Simulation summary

Task: estimate the PET-OMat-S (machine-learned potential) result for MoRh₂Co intermetallic (I4/mmm).
Answer: bulk elastic modulus 219 GPa